Task: estimate the DFT-r2SCAN result for BaNiTe3 (P-1).
Answer: calculated density 5.81 g/cm3, decomposition energy ΔEd (compound minus competing phases) 164 meV/atom, cohesive energy 3.52 eV/atom and DOS at EF 0.30 per eV per atom

Task: estimate the DFT-r2SCAN result for a (110)-oriented Mg₂SiO₄ surface (Imma) (remark: may be polar).
Answer: specific surface energy 1.65 J m-2

Task: estimate the r²SCAN+rVV10 result for Mo₂PtCuS₆ (P3̄m1).
Answer: formation enthalpy -0.71 eV/atom

Q: What does r²SCAN+rVV10 give for NbScOSe₃ (P4₂/mmc)?
A: The volume is 21.6 A^3/atom.

Q: What does DFT-r2SCAN give for OsIrB2 (P-6m2)?
A: The calculated density is 15.99 g/cm3, the decomposition energy ΔEd (compound minus competing phases) is 38 meV/atom, the cohesive energy is 7.14 eV/atom and the DOS at EF is 0.31 per eV per atom.

Task: estimate the spin-polarised G₀W₀@HSE06 result for Fe₂Ni₃Mg₃O₉ (P31m) (start: HSE06).
Answer: onset of empty d states above EC in HSE06-based G0W0 0.00 eV

Q: What does DFT-r2SCAN give for ScRhZnAl (F-43m)?
A: The calculated density is 6.54 g/cm3, the cohesive energy is 4.29 eV/atom and the DOS at EF is 0.336 per eV per atom.

Task: estimate the DFT-r2SCAN result for Sc₃CuO₆ (Cmmm).
Answer: calculated density 4.28 g/cm3, decomposition energy ΔEd (compound minus competing phases) 44 meV/atom and cohesive energy 6.31 eV/atom

Q: What does DFT-r2SCAN give for TiFeCoSn (F-43m)?
A: The maximum local magnetic moment is 1.80 μ_B, the spontaneous magnetization is 0.00 T, the absolute spin polarisation at the Fermi level is 0.00 % and the E(lowest non-FM order) − E(FM) is -98 meV per magnetic atom.

Task: estimate the DFT-r2SCAN result for TcSi₂ (I4/mmm).
Answer: total magnetic moment per atom 0.00 μB per atom

Task: estimate the DFT-r2SCAN result for Mn3Zn2Ga (P-3m1) (remark: the magnetic order is undecided).
Answer: maximum local magnetic moment 3.76 μ_B, spontaneous magnetization 0.46 T, absolute spin polarisation at the Fermi level 19 % and E(lowest non-FM order) − E(FM) -1 meV per magnetic atom

Q: What does r²SCAN+U give for HfFeNiO₅ (P2₁/c)?
A: The maximum local magnetic moment is 3.89 μ_B, the spontaneous magnetization is 0.00 T and the E(lowest non-FM order) − E(FM) is -104 meV per magnetic atom.

Task: estimate the DFT-r2SCAN result for ScGe₃N₅ (P2₁/m).
Answer: total magnetic moment per atom 0.00 μB per atom

Task: estimate the r²SCAN+U result for NiGeRuO5 (P-1).
Answer: maximum local magnetic moment 1.66 μ_B and spontaneous magnetization 0.29 T

Task: estimate the r²SCAN+U result for CrMn₃O₆ (Ia3̄).
Answer: calculated density 4.97 g/cm3 and decomposition energy ΔEd (compound minus competing phases) -22 meV/atom

Q: What does DFT-r2SCAN give for a (111)-oriented NbTiMg₂O₅N surface (Pbca)?
A: The VBM depth below vacuum is 6.10 eV.

Task: estimate the DFT-r2SCAN result for Rh₃Sc₂Ca (P4/mmm).
Answer: compression modulus 114 GPa

Q: What does DFT-r2SCAN give for AuF2 (Immm)?
A: The total magnetic moment per atom is 0.00 μB per atom.

Task: estimate the DFT-r2SCAN result for a (210)-oriented Al₂MgSiN₄ surface (Pc).
Answer: specific surface energy 2.22 J m-2

Q: What does r²SCAN+rVV10 give for SnTi₂O₅ (P2₁/m)?
A: The formation enthalpy is -2.87 eV/atom.

Task: estimate the DFT-r2SCAN result for Ga₂YLaO₆ (Ibca).
Answer: calculated E_gap 3.87 eV

Q: What does DFT-r2SCAN give for NbMgK₂Te₄ (I4̄2m)?
A: The maximum local magnetic moment is 0.77 μ_B, the spontaneous magnetization is 0.04 T, the absolute spin polarisation at the Fermi level is 100 % and the E(lowest non-FM order) − E(FM) is 7.6 meV per magnetic atom.

Q: What does r²SCAN+U give for RhSc₃FeCu₃O₉ (P3m1)?
A: The calculated density is 5.04 g/cm3 and the decomposition energy ΔEd (compound minus competing phases) is 25 meV/atom.

Q: What does DFT-r2SCAN give for a (331)-oriented NiS surface (Fm3̄m)?
A: The specific surface energy is 1.06 J m-2.